First-principles data

At the PBEsol ΔSCF on r2SCAN+rVV10 geometries level, a surface Pt atom (bonded to 9 Pt, and to F of the adsorbate; level with the adsorbate-free surface's top heavy atom; one of 2 alike) beside reacted ClF3 (split into ClF (on Pt) and 2 × F (on Pt)) on bare Pt(111) (coverage 0.94 per nm²) (remark: its lab check passed, but had no case like this; other products may be lower) shows a Pt 4f7/2 core-level binding energy (CLBE, Fermi-level reference, aligned to one measured peak) of 71.21 eV and a Pt 4f7/2 core-level shift with respect to the substrate line of 0.15 eV.